DFT results

Compound  Symmetry  Functional  Remark  E_mix (ref. Mn3SnN and Ni3SnN, both Pm-3m) [meV/atom]
MnNi2SnN  P4/mmm, no. 123  HSEsol  doubtful: the cell and its end members may not have kept one structure  -26.12